Calculated properties

AM05 run on Au4Ga3P3 in No. 156 finished: computed band gap = 0.00 eV
HSE06 run on Al5NbTi6 in No. 65, (010) plane strained biaxially by +2.4% finished: computed band gap = 0.00 eV
HSE06 run on Hg3Mg3Se4Te2 in No. 156 finished: computed band gap = 0.37 eV
PBEsol run on F5LuMg in No. 15 finished: computed band gap = 6.49 eV